According to r²SCAN, In substituting for Si in A15 Mo3Si (Pm-3n) (25% In) has a unit cell dimension a of 4.938 angstrom, a ⟨d$_{NN}$⟩ (dopant site, 12-fold coordination) of 2.822 angstrom and a per-atom volume change ΔV/V$_{0}$ of 3.308 %. According to TASK, tin substituting for aluminum (Sn$_{\mathrm{Al}}$) in AlPu$_{3}$ (P4mm) (1/8 substitution) has a D(E) averaged from about 0.4 eV below to about 0.4 eV above E$_{F}$ of 1.871 states/eV per atom, a spin polarization ratio near the Fermi energy of -1.66 %, a total magnetization of the cell of 0.286 Bohr magnetons and a largest atomic spin magnetic moment of 5.057 Bohr magnetons. At the r²SCAN level, the (010) facet of HfCu$_{2}$S$_{3}$ (P2$_{1}$/m) (t$_{film}$ = 9.1 Å) shows a ⟨d$_{NN}$⟩ of 2.277 angstrom, an extent of the slab's atomic coordinates along the surface normal of 8.016 angstrom and a closest atom–atom distance of 2.177 angstrom. At the r²SCAN level, VTe$_{4}$ (P4/nbm) shows a calculated energy band gap of 0.00 eV.